Simulation summary

hexagonal WB [P6̄m2], no spin by DFT (PBE) -> formation energy 0.08 eV atom⁻¹; vs observed: WB (tetragonal, I41/amd): formation enthalpy -66.1 kJ/mol (298 K)